DFT results

Within hybrid DFT (HSE06), In substituting for Zn in Sr2ZnSb2 (Cmc21) (1 in 6) is found to have a calculated max. energy gap near E_F of 0.781 eV and a calculated energy gap between occupied and unoccupied states of 0.000 eV.
Within hybrid DFT (HSE06), a neutral vacant Pb site (Vac(Pb)) (site 1 of 3) in MgPb₃S₃Se (#1) (32 atoms/cell) is found to have a calculated max. energy gap near E_F of 1.439 eV and a calculated energy gap between occupied and unoccupied states of 0.000 eV.